First-principles data

At the r²SCAN+rVV10//rev-vdW-DF2 level, the reaction CH3CCCCH2* + O* → CH3CCCCH* + OH* on Mo(110) (remark: not checked against measurements) shows a reaction energy with each species adsorbed separately of 0.30 eV.
According to rev-vdW-DF2, the reaction acac* + HCOOH* → Hacac* + HCOO* on Ru(0001) (Hacac: acetylacetone (enol), acac: acetylacetonate) (remark: not checked against measurements) has a reaction energy with each species adsorbed separately of -0.49 eV.